First-principles data

| Formula | Space group | System | Theory | Result |
|---|---|---|---|---|
| BaSrCaBr$_6$ | P-31c | - | r2SCAN + spin-orbit coupling | r2SCAN gap with the coupling 5.23 eV |
| Y$_3$InO$_6$ | Cmc2$_1$ | - | r2SCAN | nearest neighbours (In–O) 2.02 Å; nearest neighbours (Y–O) 2.23 Å |
| TaRh$_2$ | Pnma | - | r2SCAN | interband ε2 (0.5 eV) 67; interband ε2 (0.75 eV) 54; interband ε2 (1 eV) 41; interband ε2 (1.25 eV) 39; interband ε2 (1.5 eV) 25; interband ε2 (2 eV) 23 |
| SrPd$_2$AuGe | P4/nmm | - | r2SCAN | shear modulus 40.9 GPa; Young's modulus 107 GPa; Poisson ratio 0.31; density 9.35 g/cm³; hydrostatic bulk modulus 93.1 GPa; universal anisotropy index 0.27 |
| LaNi$_4$Sn$_2$ | I4/mcm | 119Sn Mössbauer spectroscopy | r2SCAN | isomer shift against CaSnO3 or SnO2 (Sn) 1.48 mm/s; quadrupole splitting (Sn) -0.70 mm/s; field gradient Vzz (Sn) 8.42 ×10²¹ V/m²; field gradient's asymmetry (Sn) 0.20 |
| C$_{16}$H$_{21}$BrO | P2$_1$ | - | r2SCAN+rVV10 | distance to the next valence band 0.35 eV |
| Sr$_4$Ag$_3$Bi$_8$ | P-4m2 | - | r2SCAN+rVV10 | wavelength (dip in reflectance) 460 nm; reflectance (dip in reflectance) 21 % |
| C$_9$H$_{14}$O$_2$ | P2$_1$ | - | r2SCAN+rVV10 shifted to the HSE06 gap | refractive index at 589 nm (at 33° from a) 1.58; refractive index at 589 nm (at 28° from c) 1.63; refractive index at 589 nm (along b) 1.65 |